r2SCAN predicts that the (110) surface of L10 NiFe [P4/mmm] (3.5 Å film) (remark: doubtful: it includes the strain energy of another functional's geometry) has a surface energy γ of 2.54 J m⁻². PET-OMat-S (machine-learned potential) gives TaVO<sub>5</sub>(010) surface [P2<sub>1</sub>/m] (t<sub>film</sub> = 9.3 Å) a surface energy γ of 0.65 J m⁻². PBE predicts that fluorite calcium fluoride(111) surface (t<sub>film</sub> = 6.3 Å) has a surface energy γ of 0.37 J m⁻². Measurements on it find a surface energy of 0.45 J/m² (single crystal, (111) face, low temperature, cleavage). PBE predicts that B1 indium nitride(110) surface (t<sub>film</sub> = 8.2 Å) has a surface energy γ of 1.50 J m⁻². SevenNet-l3i5 (machine-learned potential) gives CoNiSi<sub>2</sub>(010) surface [Pmc2<sub>1</sub>] (t<sub>film</sub> = 11.5 Å) a surface energy γ of 2.65 J m⁻². MACE-MPA-0 (machine-learned potential) gives the (11-20) surface of CoNiAl [P3m1] (6.5 Å film) a surface energy γ of 1.83 J m⁻². PBEsol gives IrCuAl<sub>2</sub>(110) surface [P4/mmm] (t<sub>film</sub> = 10.5 Å) a surface energy γ of 1.61 J m⁻². PBEsol gives rh-indium oxide(0001) surface (t<sub>film</sub> = 9.7 Å) a surface energy γ of 1.21 J m⁻². PBEsol gives Ti<sub>2</sub>NbCN<sub>2</sub>(010) surface [Imm2] (t<sub>film</sub> = 8.6 Å) a surface energy γ of 1.66 J m⁻². PBE predicts that the (110) surface of Mg2PtAg [P4/mmm] (6.6 Å film) (remark: doubtful: it includes the strain energy of another functional's geometry) has a surface energy γ of 1.08 J m⁻². MACE-MPA-0 (machine-learned potential) gives rutile molybdenum dioxide(001) surface [P4<sub>2</sub>/mnm] (t<sub>film</sub> = 8.0 Å) (remark: doubtful: the cells may differ in a second way, such as a distortion that only some of them made, so their differences needn't come from the stated change) a surface energy γ of 1.79 J m⁻². r2SCAN gives the (111) surface of L12 TiCo3 [Pm-3m] (4.1 Å film) (remark: doubtful: it includes the strain energy of another functional's geometry) a surface energy γ of 2.43 J m⁻². PBE+D3 gives Mg<sub>2</sub>SnSiN<sub>4</sub>(100) surface [I-4] (t<sub>film</sub> = 11.8 Å) (remark: doubtful: it includes the strain energy of another functional's geometry) a surface energy γ of 3.08 J m⁻². r2SCAN predicts that GeSc<sub>2</sub>S<sub>4</sub>(100) surface [I-4m2] (t<sub>film</sub> = 7.8 Å) (remark: doubtful: it includes the strain energy of another functional's geometry) has a surface energy γ of 0.40 J m⁻². MACE-MPA-0 (machine-learned potential) gives Al<sub>2</sub>NP(11-20) surface [R3m] (t<sub>film</sub> = 8.6 Å) a surface energy γ of 0.62 J m⁻². MACE-MPA-0 (machine-learned potential) predicts that m-zirconia(010) surface (t<sub>film</sub> = 13.1 Å) has a surface energy γ of 2.11 J m⁻². Measurements on ZrO2 (monoclinic, P21/c) find a mean surface energy of 1.9 J/m² (surface enthalpy, derived from calorimetric data). LDA predicts that HfTiGeSi<sub>3</sub>(100) surface [C2] (t<sub>film</sub> = 6.5 Å) (remark: doubtful: it includes the strain energy of another functional's geometry) has a surface energy γ of 2.03 J m⁻². r2SCAN gives the (110) face of triiron aluminide (Fe<sub>3</sub>Al) [Fm-3m] (t<sub>film</sub> = 6.0 Å) (remark: doubtful: it includes the strain energy of another functional's geometry) a surface energy γ of 2.13 J m⁻². rVV10 gives the (001) surface of YInN2 [I41/amd] (7.0 Å film) (remark: doubtful: it includes the strain energy of another functional's geometry) a surface energy γ of 1.18 J m⁻². revPBE gives hexagonal niobium disilicide(0001) surface (t<sub>film</sub> = 8.8 Å) (remark: doubtful: it includes the strain energy of another functional's geometry) a surface energy γ of 2.10 J m⁻². r2SCAN predicts that fcc rhodium(111) surface (t<sub>film</sub> = 6.5 Å) (remark: doubtful: it includes the strain energy of another functional's geometry) has a surface energy γ of 2.14 J m⁻². SCAN gives antifluorite lithium telluride(111) surface (t<sub>film</sub> = 11.2 Å) (remark: doubtful: it includes the strain energy of another functional's geometry) a surface energy γ of 0.27 J m⁻². PET-MAD-S 1.6 (machine-learned potential) predicts that PdAuSn<sub>6</sub>Bi<sub>2</sub>(001) surface [P2] (t<sub>film</sub> = 11.7 Å) has a surface energy γ of 0.34 J m⁻². MACE-MPA-0 (machine-learned potential) predicts that a (100)-oriented Ga₂TiHfAs₂ surface [C2, No. 5] (4.4 Å film) has a surface energy γ of 0.72 J m⁻².